{"formula": "rutile SnO₂", "case": "Ga_Sn defect, -1 charge state, excluding phonon scattering by free carriers, isotropic average", "xc": "HSE06 (partly with r2SCAN force constants) + T-matrix and Boltzmann transport", "remark": "the same calculation in r2SCAN missed its lab check on dopants that give free carriers; the defect's scattering is probably a little low", "threshold defect concentration (lowering the lattice thermal conductivity at 300 K by 10%) [cm⁻³]": 1.3e+20}